DFT results

Formula	Space group	Case	Theory	Remark	Result
wz-GaN:Li,P with 12.5% Li and 12.5% P as percentages of all cation sites	-	cell relaxed to zero stress, single Ga36Li6P6N48 SQS, lowest-energy polarization inversion path found with no imposed uniformity, 48 f.u.	HSE06 on r2SCAN+rVV10 geometries	-	theoretical bandgap energy (at the transition state) 1.43 eV
alpha-Al2O3	R-3c	complex formed by substitutional calcium on the aluminum site and substitutional zinc on the aluminum site, energetically preferred configuration in each charge state	HSE06 hybrid DFT	the pair may not be bound; not checked against measurements	lowest principal elastic dipole moment at charge -2 and EF = Ev (positive sign: defect expands the lattice) 17.3 eV; intermediate principal value of the elastic dipole tensor (positive = expansive) for charge state -2, Fermi level at the VBM 38.3 eV; maximum eigenvalue of the elastic dipole tensor Pij for q = -2 and EF = E_VBM (positive = expansive) 42.0 eV
GaAs	-	complex formed by arsenic on the gallium site and a gallium vacancy, charge -2, spin 1/2, about Cs symmetry, nucleus: As with 3 Ga at 2.47 to 2.51 Å and 1 As at 2.54 Å, 4.19 Å from the atom with the most spin, mean of 2 alike	HSE06 hybrid DFT	the isotropic part lacks core polarization; in a test radical the isotropic part was over 25% off the all-electron value	principal HFCC A(⁷⁵As), smallest in magnitude 128 MHz; arsenic-75 hyperfine tensor eigenvalue with the middle absolute value 130 MHz; ⁷⁵As principal hyperfine coupling constant of largest magnitude 273 MHz
aqueous cleavage of the Sc-N bond of Sc(OH)2(H2O)-NHSc(OH)2(H2O) (a cluster model of ScN) by H2O2 (keeping its O-O bond)	-	3 additional explicit water molecules, 1 M etchant, pathway in which the metal first binds the incoming group	ωB97M-V/C-PCM//B3LYP-D4	this method missed its lab check; the metal has fewer neighbors than in many solids, so may react far more easily than its film; the metal may hold too few waters; ωB97M-V's barriers on metals are below measured ones; forms with a further bridge, which can be much lower, were left out	Δ‡G at 25 °C (greatest increase from the reactants or any preceding local minimum, counting those off the path) 56.5 kJ mol⁻¹; per-bond log10 TST rate (rate in s⁻¹) for 1 M etchant at T = 25 °C 2.9
AlBrI2 on the Al-terminated (110) surface of D0₂₃ ZrAl3	-	-	detailed balance with unit sticking on r2SCAN+rVV10//rev-vdW-DF2	the same calculation in rev-vdW-DF2 missed its lab check on binding energies; some starts fell apart, so it may be short-lived	log10 k_des (s⁻¹) at 200 °C -10.1; log10 k_des (s⁻¹) at 300 °C -5.4; log10 k_des (s⁻¹) at 400 °C -2.1
pristine TiN(100)	-	C atom (in C4H10AlO; bonded to H, O and 2 C) of the adsorbed product of the step AlMe2(OiPr) → AlMe(OiPr)* + Me*, at a coverage of 0.86/nm²	r2SCAN ΔSCF on r2SCAN+rVV10 geometries	not checked against measurements; the program warned about the relaxation's electronic state; the product may have lower forms; the hole is probably overscreened in this small cell	core-level C 1s binding-energy shift (relative to C bonded to H, O and 2 C in gaseous AlMe2(OiPr), after adding the adsorbate-free surface's work function) -1.59 eV; final-state (screening) part of the C 1s shift (relative to C bonded to H, O and 2 C in gaseous AlMe2(OiPr), after adding the adsorbate-free surface's work function) -1.87 eV
AuAl2	Fm-3m	tantalum diffusion by exchange with a vacancy, Al sublattice, paired with V_Al, rich limits at the elemental references or the onset of spontaneous vacancy formation, other compounds not considered	PBEsol on r2SCAN geometries	the same calculation in r2SCAN missed its lab check; diffusion in real samples may be far faster	Q with thermal equilibrium vacancies (Au-rich limit) 2.34 eV; Q with thermal equilibrium vacancies (Al-rich limit) 3.02 eV
bare Ag(111)	-	ordered monolayer of the sulfonic acid C8H18O3S (R-SO3H → RSO3* + ½ H2, R = octyl), 4.63 molecules per nm², 1 per cell	optB88-vdW on rev-vdW-DF2 geometries	this kind of calculation missed its lab check; such changes were mostly too negative; noisy by about 0.05 eV	WF shift vs. uncoated substrate -1.08 eV